According to rev-vdW-DF2, the band of the O-H stretch of hydrogen-bonded OH bonded to two Hf (the higher in wavenumber of 2 such; one mode per cell) at the reacting site after the step O-H* + SiMe3(NMe2) → O-SiMe3* + HNMe2 on hydroxylated monoclinic HfO2(001), with 7.6 bridging OH per nm² (1.1 nm² cell) (remark: such values missed their lab check in r2SCAN+rVV10; the product may have lower forms) has a harmonic wavenumber of 3144 cm-1.

At the HSE06 at r2SCAN's lattice level, a complex of Pd on a lattice site and the H interstitial (Pd_Si–H_i) in c-Si (charge 0, C1 symmetry, local vibrational mode: the highest of 2, mainly a stretch of Pd-H) shows a harmonic wavenumber (64-site cell, one k-point) of 1641 cm-1.

According to HSE06 at r2SCAN's lattice, a complex of a Hf substitutional on Al and a N substitutional on O (Hf_Al–N_O) in sapphire (Al2O3) (charge 0, C1 symmetry, local vibrational mode: the only one) (remark: its lab check passed, but had no case like this; the structure may be metastable in r2SCAN; may lie within the host's longitudinal optical band) has a harmonic wavenumber of 926 cm-1.

According to DFT-PBEsol, the band of the scissor of NH2 bonded to Si (2 modes per cell) at the reacting site before the step N-H* + SiMe2(NMe2)2 → N-SiMe2(NMe2)* + HNMe2 on NH2/NH-terminated β-Si3N4(0001) (6.0 NH2 nm⁻², 6.0 NH nm⁻²) (slab model with a cell area of 1.5 nm²) (remark: such values missed their lab check in r2SCAN+rVV10) has a harmonic wavenumber (intensity-weighted mean) of 1442 cm-1.

At the r2SCAN+rVV10 level, the band of the O-H stretch of weakly hydrogen-bonded OH bonded to Si (one mode per cell) at the reacting site before the step O-H* + InMe3 → O-InMe2* + CH4 on hydroxylated α-cristobalite SiO2(101) (single silanols, 4.9 OH/nm²) (slab model with a cell area of 1.6 nm²) (remark: such values missed their lab check in r2SCAN+rVV10) shows a harmonic wavenumber of 3697 cm-1 and a harmonic wavenumber with D in place of H of 2693 cm-1.

According to PBEsol at r2SCAN's lattice, Zn on Ga's site next to interstitial H in wurtzite GaN (space group P63mc) (charge 0, C3v symmetry, local vibrational mode: the highest of 3, mainly a stretch of N-H) has a harmonic wavenumber of 3388 cm-1.

According to RPBE at r2SCAN's lattice, a complex of a Sc substitutional on Si and the H interstitial (Sc_Si–H_i) in 4H-SiC (4H polytype, charge -2, Cs symmetry, local vibrational mode: the 3rd highest of 3) has a harmonic wavenumber (96-site cell, one k-point) of 1250 cm-1.